Calculations on the recoil ejection of Cl from the surface of Si(111), with one H on each top Si atom, then modified (H replaced by Cl: 2.6 per nm²) (kick along the outward normal to the Cl atom, which has 1 Cl-Si bond to the surface and is outermost, 1.15 nm² cell at 0 K) with RPBE on r²SCAN geometries (remark: the same calculation in r2SCAN missed its lab check on differences between elements' cohesive energies) yield a frozen-atom removal energy (to take neutral Cl far away with every atom frozen) of 3.90 eV.